Computed values

| formula | space group | case | theory | remark | result |
|---|---|---|---|---|---|
| Hf2TiVO8 | P2/m | - | rSCAN | doubtful | orientationally averaged effective hole mass (harmonic average) 2.456 m0 |
| Pb2HfRuO6 | I4/m | biaxially strained by +2.4% in the (110) plane | PBEsol | - | cell volume per atom 13 Å^3/atom |